gas-phase dissociative ionization e⁻ + GaMe(NMe2) → Ga(NMe2) + CH3⁺ + 2 e⁻
functional: CCSD(T)//ωB97X-D3(BJ)
remark: not checked against measurements
thermochemical threshold energy at 0 K: 10.90 eV

the gas-phase dissociative ionization e⁻ + Ge2H4 → GeH2⁺ (as loosely held pieces) + GeH2 + 2 e⁻, parent molecule: digermene
functional: CCSD(T)//ωB97X-D3(BJ)
remark: not checked against measurements
thermochemical threshold energy at 0 K: 10.79 eV

dissociative ionization of gaseous Al(CF₃)Cl to AlCl⁺ + CF₃ + 2e⁻ by electron impact
functional: CCSD(T)//ωB97X-D3(BJ)
remark: not checked against measurements
thermochemical threshold energy at 0 K: 10.50 eV

the gas-phase dissociative ionization e⁻ + SeMe(SiH3) → SeMe + SiH3⁺ + 2 e⁻
functional: CCSD(T)//ωB97X-D3(BJ)
remark: not checked against measurements
thermochemical threshold energy at 0 K: 11.19 eV

process SnCl₂I(g) + e⁻ → SnClI(g) + Cl⁺(g) + 2e⁻
functional: PBE0-D3(BJ)//ωB97X-D3(BJ)
remark: not checked against measurements
thermochemical threshold energy at 0 K: 15.03 eV

dissociative electron attachment to gas-phase YOF yielding F⁻ and YO
functional: r²SCAN-D4//ωB97X-D3(BJ)
remark: not checked against measurements
thermochemical threshold energy at 0 K: 2.68 eV

gas-phase dissociative electron attachment e⁻ + YCl2(NHMe) → YCl(NHMe) + Cl⁻
functional: B2GP-PLYP-D3(BJ)//ωB97X-D3(BJ)
remark: not checked against measurements
thermochemical threshold energy at 0 K: 1.84 eV

gas-phase dissociative ionization e⁻ + TiF(NMe2) → Ti(NMe2) + F⁺ + 2 e⁻
functional: ωB97M-V//ωB97X-D3(BJ)
remark: not checked against measurements; a ground state's spin is unsure
thermochemical threshold energy at 0 K: 23.93 eV

the gas-phase ion-pair formation e⁻ + VO(NH2) → V(NH2)⁺ + O⁻ + e⁻
functional: ωB97M-V//ωB97X-D3(BJ)
remark: not checked against measurements; unsure, as CCSD(T) disagrees
thermochemical threshold energy at 0 K: 11.17 eV

gas-phase dissociative ionization e⁻ + HfH(NMe2)3 → HfH(NMe2)2⁺ + NMe2 + 2 e⁻
functional: ωB97M-V//ωB97X-D3(BJ)
remark: not checked against measurements
thermochemical threshold energy at 0 K: 10.04 eV

gas-phase ion-pair formation e⁻ + WO2Me2 → WO2Me⁻ + CH3⁺ + e⁻
functional: ωB97M-V//ωB97X-D3(BJ)
remark: not checked against measurements
thermochemical threshold energy at 0 K: 11.29 eV

SF₃⁺ + O + 2e⁻ channel in electron ionization of gaseous SOF₃
functional: r²SCAN-D4//ωB97X-D3(BJ)
remark: not checked against measurements
thermochemical threshold energy at 0 K: 12.73 eV

gas-phase ion-pair formation e⁻ + InCl3(thf) → InCl2(thf)⁺ + Cl⁻ + e⁻, thf: tetrahydrofuran
functional: r²SCAN-D4//ωB97X-D3(BJ)
remark: not checked against measurements
thermochemical threshold energy at 0 K: 7.18 eV

process RhOF(g) + e⁻ → RhO(g) + F⁺(g) + 2e⁻
functional: r²SCAN-D4//ωB97X-D3(BJ)
remark: not checked against measurements
thermochemical threshold energy at 0 K: 21.68 eV

gas-phase dissociative ionization e⁻ + SiF(OMe)2 → Si(OMe)2⁺ + F + 2 e⁻
functional: CCSD(T)//ωB97X-D3(BJ)
remark: not checked against measurements
thermochemical threshold energy at 0 K: 13.11 eV

reaction C₂H₅F(g) + e⁻ → CH₃CHF⁺(g) + H⁻(g) + e⁻, parent molecule: fluoroethane
functional: PBE0-D3(BJ)//ωB97X-D3(BJ)
remark: not checked against measurements
thermochemical threshold energy at 0 K: 11.34 eV

gas-phase dissociative electron attachment e⁻ + InH2(OEt) → InH2 + OEt⁻
functional: CCSD(T)//ωB97X-D3(BJ)
remark: not checked against measurements
thermochemical threshold energy at 0 K: 1.78 eV

the gas-phase dissociative electron attachment e⁻ + SiMe(OEt)2 → Si(OEt)2 + CH3⁻
functional: r²SCAN-D4//ωB97X-D3(BJ)
remark: not checked against measurements
thermochemical threshold energy at 0 K: 1.93 eV

gas-phase dissociative ionization e⁻ + AsEt2 → AsEt + C2H5⁺ + 2 e⁻
functional: CCSD(T)//ωB97X-D3(BJ)
remark: not checked against measurements
thermochemical threshold energy at 0 K: 10.49 eV

electron-impact ion-pair formation from gas-phase Mo(CO)(PF₃) producing Mo(PF₃)⁻ and CO⁺
functional: B2GP-PLYP-D3(BJ)//ωB97X-D3(BJ)
remark: not checked against measurements; a ground state's spin is unsure
thermochemical threshold energy at 0 K: 15.25 eV

the gas-phase dissociative ionization e⁻ + MgCpH → MgCp⁺ + H + 2 e⁻
functional: B2GP-PLYP-D3(BJ)//ωB97X-D3(BJ)
remark: not checked against measurements
thermochemical threshold energy at 0 K: 9.51 eV

process FeF(CO)₃(g) + e⁻ → Fe(CO)₃(g) + F⁺(g) + 2e⁻
functional: PBE0-D3(BJ)//ωB97X-D3(BJ)
remark: not checked against measurements; a ground state's spin is unsure
thermochemical threshold energy at 0 K: 21.77 eV

dissociative ionization of gaseous ReO(OH) to ReO⁺ + OH + 2e⁻ by electron impact
functional: B2GP-PLYP-D3(BJ)//ωB97X-D3(BJ)
remark: not checked against measurements; a ground state's spin is unsure
thermochemical threshold energy at 0 K: 13.84 eV

gas-phase dissociative ionization e⁻ + GaMe(SH) → GaMe + SH⁺ + 2 e⁻
functional: r²SCAN-D4//ωB97X-D3(BJ)
remark: not checked against measurements
thermochemical threshold energy at 0 K: 12.61 eV